Calculated properties

With rMS-RPBEl, we obtain for the In3AsS3 (010) surface in No. 8 (6.1-Å-thick slab) (remark: doubtful: it includes the strain energy of another functional's geometry) a surface energy γ of 0.31 J m-2. With r2SCAN+D3(BJ)-ATM+SOC, we obtain for the Ta2Au (010) surface in No. 69 (10.6-Å-thick slab) a surface energy γ of 2.57 J m-2. Calculations on the TiPd2In (11-20) surface in No. 194 (8.7-Å-thick slab) with PET-OMat-S (machine-learned potential) yield a surface energy γ of 1.32 J m-2. Calculations on the Sr2ScO3Cl (100) surface in No. 129 (10.2-Å-thick slab) with vdW-DF2 (remark: doubtful: it includes the strain energy of another functional's geometry) yield a surface energy γ of 0.94 J m-2. With DFT (PBEsol), we obtain for the (001) surface of SrGeN2 in P21/c (10.5 Å film) a surface energy γ of 1.23 J m-2. Calculations on the CsCdTlCl6 (11-20) surface in No. 149 (6.8-Å-thick slab) with DFT (PBEsol) yield a surface energy γ of 0.11 J m-2. With HSE06 hybrid DFT, we obtain for the SrZn2P2 (101) surface in No. 139 (11.2-Å-thick slab) a surface energy γ of 0.61 J m-2. Calculations on the LaCu2GaSn (100) surface in No. 129 (4.4-Å-thick slab) with DFT (PBEsol) (remark: doubtful: the cells may differ in a second way, such as a distortion that only some of them made, so their differences needn't come from the stated change) yield a surface energy γ of 1.24 J m-2. Calculations on the MnTiF6 (001) surface in No. 225 (11.9-Å-thick slab) with r2SCAN+rVV10 yield a surface energy γ of 0.39 J m-2. With DFT (PBEsol), we obtain for the (010) surface of WMoGe4 in Cmmm (8.2 Å film) a surface energy γ of 1.73 J m-2. Calculations on the YScCu2 (110) surface in No. 123 (9.4-Å-thick slab) with PET-OMat-S (machine-learned potential) yield a surface energy γ of 0.95 J m-2. With HSE06 hybrid DFT, we obtain for the (010) surface of La2Co2Ge2N in C2/m (3.9 Å film) (remark: doubtful: it includes the strain energy of another functional's geometry) a surface energy γ of 1.35 J m-2. With mBEEF, we obtain for the FrK2As (110) surface in No. 225 (5.9-Å-thick slab) (remark: doubtful: it includes the strain energy of another functional's geometry) a surface energy γ of 0.15 J m-2. Calculations on the (001) surface of ScNbB3 in Cmcm (9.3 Å film) with DFT (PBEsol) yield a surface energy γ of 3.50 J m-2. Calculations on the (001) surface of GeTe in P4/m (9.9 Å film) with DFT (PBEsol) yield a surface energy γ of 0.41 J m-2. With HSE06 hybrid DFT, we obtain for the Hf5C4N (100) surface in No. 87 (10.9-Å-thick slab) (remark: doubtful: it includes the strain energy of another functional's geometry) a surface energy γ of 2.45 J m-2.